Computed values

Q: What does r2SCAN+rVV10 give for LiAl(SO3)2·10H2O (P1)?
A: The computed band gap is 5.24 eV.

Task: estimate the r2SCAN+rVV10 result for Ge₂Bi₅ (No. 74).
Answer: density 8.64 g/cm³, energy above competing phases 45 meV/atom, cohesive energy 2.93 eV/atom and states at Fermi level 0.08 per eV per atom